bare Ru(0001) slab, surface Ru atom (bonded to 9 Ru, and to O of the adsorbate; 0.1 Å above the adsorbate-free surface's top heavy atom; one of 3 alike) beside reacted N2O (split into N2 (on Ru) and O (on Ru)), coverage 0.99 × 10¹⁴ cm⁻² by r2SCAN on r2SCAN+rVV10 geometries (remark: other products may be lower) → Bader atomic charge q(Ru) in the electronic ground state 0.21 e, Bader charge on Ru in the core-hole state, including the charge of the hole -0.09 e
Mo(110), with half a layer of O in threefold hollows (2×1), S atom (bonded to H and C, and to Mo of the surface) of intact adsorbed PhSH, coverage 0.89 per nm² by RPBE ΔSCF on r2SCAN+rVV10 geometries (remark: its lab check passed, but had no case like this) → S 2p3/2 core-level binding energy relative to E_F (calibrated against one experimental peak) 163.90 eV
bare Co(0001) slab, C atom (in C4H4S; bonded to H and 2 C, and to Co of the surface; C-C 1.41 to 1.45 Å, C-surface Co 2.06 Å) of reacted thiophene (rearranged), coverage 1.19 × 10¹⁴ cm⁻² by PBEsol ΔSCF on r2SCAN+rVV10 geometries (remark: not checked against measurements; other products may be lower) → core-level C 1s binding-energy shift (relative to C bonded to H and 2 C in gaseous thiophene, after adding the adsorbate-free surface's work function) -1.20 eV
a-InGaZnO4 (cooling rate 270 K/ps), Ga atom (neighbours O at 1.92, 1.93, 2.01, 2.15 and 2.33 Å; H at 1.67 Å; nearest metal Ga at 2.83 Å; 1.67 Å from the defect) at an O vacancy holding one H (charge +1; as H on metal; the missing O was bonded to 1 In, 1 Ga and 2 Zn; nearest metals Ga at 1.9 Å, In at 2.2 Å, Zn at 2.3 Å, Zn at 2.5 Å and Zn at 3.6 Å) by r2SCAN ΔSCF (remark: not checked against measurements; a learned potential made the glass; includes a lasting rearrangement of the glass; without the cell's charged background, about 0.2 eV higher per unit of positive charge) → Ga 2p binding energy relative to the average for gallium in the defect-free film -0.16 eV
a-GaZnO (Ga:Zn = 1:1), O atom (of a hydroxyl; neighbours Ga at 1.90 Å (which has 3 O), Zn at 1.96 Å (4 O); H at 1.008 Å; 1.01 Å from the defect) at interstitial H (charge -1; as a hydroxyl; nearest metals Ga at 2.2 Å, Ga at 2.4 Å, Zn at 2.4 Å, Zn at 2.6 Å and Zn at 2.7 Å) by HSE06 on r2SCAN geometries (remark: such values missed their lab check; a learned potential made the glass; metals trap two of the electrons, and in HSE06 such forms are almost never as stable as charge +1; includes a lasting rearrangement of the glass) → ¹⁷O C_Q 4.61 MHz, electric-field-gradient (EFG) asymmetry η 0.37
C15 CaPt2, r²SCAN geometry by HSE06 → ρ₀λ figure of merit in the constant-mean-free-path approximation 11.1 ×10⁻¹⁶ Ω m²
O interstitial in amorphous In-Ga-Zn-O (In:Ga:Zn = 1:1:2), at a site where it rests at charge 0 as a peroxide ion, with O bonded to Ga at 1.90 Å, In at 2.47 Å, and O bonded to Ga at 1.89 Å, Zn at 2.03 Å by HSE06 (remark: a learned potential made the glass; not checked against measurements, and a related check on crystals missed; a single hole may be bound too weakly; one site in one model; includes a lasting rearrangement of the glass; a lower form of another sort isn't counted) → E_c − ε(−/2−) 1.66 eV, ε(−/2−) − E_v 0.90 eV
gas-phase reaction WOCl4 → WOCl3 + Cl by a collision-limit estimate on CCSD(T)//PBE0-D3(BJ) with Lindemann falloff (remark: not checked against measurements) → log10 of the upper-bound rate coefficient in s⁻¹ (300 °C, 100 Pa N2 buffer gas) -7.8